Calculated properties

Formula; Case; Functional; Remark; Result
clean ruthenium (10-10) surface; "reaction MoO2Cl2 → MoOCl2* + O* at a full inhibitor layer of aniline (bound by aniline → C6H6N* + ½ H2; 3.3 per nm²), 0.92 nm² cell"; optB88-vdW//r²SCAN+rVV10; "not checked against measurements; its electronic state is in doubt; r2SCAN+rVV10's magnetism here may be an artefact; the inhibitors move aside, over an unknown barrier"; ΔE, separated reactants → adsorbed products -1.60 eV
amorphous MoO3 with 4.1 OH/nm² (native-oxide model for Mo) after O-H* + MoOF4 → O-MoOF3* + HF; reaction MoOF3* + H2 → MoHOF2* + HF, 1.46 nm² cell; rev-vdW-DF2//r²SCAN+rVV10; "not checked against measurements; one patch of a glass that a learned potential made; the precursor's own reaction is doubtful"; ΔEr for non-interacting reactants going to non-interacting products 1.13 eV